Ca6Ti3Ta5N14 (R-3m); DFT (r2SCAN); V/N 11.6 Å³/atom
(1 1 1) Ag$_{2}$PdWS$_{4}$ surface (P$\bar{4}$2m, No. 111); DFT (r2SCAN) (remark: may be polar); surface energy γ 0.49 J/m2